Simulation summary

Formula; Space group; Case; Theory; Width W of the frontier d bands [eV]; Strongest hopping in the frontier d bands [eV]; Spread of the frontier d orbitals' levels [eV]
MgMo2O4; Fd-3m; bands: r2scan; r²SCAN; 3.20; 0.516; 0.18